Simulation summary

CaBeGe (F-43m, No. 216) by PET-OMat-S (machine-learned potential) => minimum optical phonon frequency ω_min at the Γ point (imaginary modes negative) 256.2 1/cm
Ga2S2Se (Cc, No. 9), (001) plane strained biaxially by -2% by PET-OMat-S (machine-learned potential) => minimum optical phonon frequency ω_min at the Γ point (imaginary modes negative) 59.91 1/cm
Ta3TiCN3 (Pm) by PET-OMAD-S (machine-learned potential) => minimum optical phonon frequency ω_min at the Γ point (imaginary modes negative) 136.9 1/cm
ordered In0.75Ga0.25As0.5Sb0.5 (C2/m, No. 12) by GGA-PBEsol => minimum optical phonon frequency ω_min at the Γ point (imaginary modes negative) 50.97 1/cm
Pb4ZnTeSe4 (I4/m, No. 87) by GGA-PBEsol => minimum optical phonon frequency ω_min at the Γ point (imaginary modes negative) -71.00 1/cm
SrCa2LaRu (P4/mmm, No. 123) by GGA-PBEsol => minimum optical phonon frequency ω_min at the Γ point (imaginary modes negative) -81.73 1/cm
Li8SF6 (R-3, No. 148) by r²SCAN => minimum optical phonon frequency ω_min at the Γ point (imaginary modes negative) 136.0 1/cm
NbWSiC3 (P3m1), -0.8% biaxial strain in the (10-10) plane by PET-OMat-S (machine-learned potential) => minimum optical phonon frequency ω_min at the Γ point (imaginary modes negative) 61.31 1/cm